Calculated properties

When (La, Al)-codoped Pbcn HfO₂ with 6.25% La and 6.25% Al on the cation sublattice and 3.12% compensating vacancies on the O sublattice (σ = 0, single SQS configuration, Hf₂₈La₂Al₂O₆₂) is calculated with r²SCAN+rVV10, the effective CN of La is 5.7, the average bond length of La is 2.369 Å, the effective CN of Hf is 5.7, the average bond length of Hf is 2.076 Å, the effective CN of Al is 4.4 and the average bond length of Al is 1.840 Å.